DFT results

crystal; space group; theory; result
BiIn2Pd2; P4/mbm, tetragonal; r²SCAN; "spectral extent of optical hyperbolicity 0.00 eV; ⟨ε_2^inter⟩ (800–2500 nm) 51"
FeV2O6; P1; r2SCAN+U; conduction-band effective mass 4.90 m0
IrZnSr2O6; P-1, triclinic; r2SCAN shifted to the HSE06 gap; "long-wavelength limit of the optical refractive index n_∞ 2.49; ε_∞ 6.22; refractive index n (λ = 589 nm) 3.03; Δn (long-wavelength limit) 0.061; birefringence value (Δn) at λ = 589 nm 0.235; threshold energy for direct absorption of 1 per micrometer 2.12 eV"
ZrCs2Br5Cl; I4mm, tetragonal; HSE06; calculated E_g 3.83 eV
KRb2SbS4; I-42m, tetragonal; r2SCAN+rVV10; splitting of the top two valence bands 0.00 eV
TlFeSe2O8; R-3, rhombohedral; r2SCAN+U; "shortest Se–O distance 1.62 Å; shortest Fe–O distance 2.01 Å; shortest Tl–O distance 3.01 Å"
Zn2AgIr; P4/mmm, tetragonal; r²SCAN; "ε″ (interband, 0.5 eV) 23; ε″ (interband, 0.75 eV) 17; ε″ (interband, 1 eV) 12; ε″ (interband, 1.25 eV) 12; ε″ (interband, 1.5 eV) 11; ε″ (interband, 2 eV) 10"
AgC2N5; P2_1/c, monoclinic; r²SCAN; splitting of the top two valence bands 0.00 eV
Tl2CrZr2Se6; C2/m; r2SCAN+rVV10; net magnetic moment μ 0.00 μ_B/atom
Ni2Fe; Cmcm, orthorhombic; r²SCAN; "ε″ (interband, 0.5 eV) 60; ε″ (interband, 0.75 eV) 39; ε″ (interband, 1 eV) 26; ε″ (interband, 1.25 eV) 26; ε″ (interband, 1.5 eV) 28; ε″ (interband, 2 eV) 25"
AuCu2Rh; P4/mmm, tetragonal; r²SCAN; bulk modulus B 181 GPa
LaSr2KTe4; P2/m, monoclinic; r2SCAN+rVV10; volume per atom 37.1 A^3/atom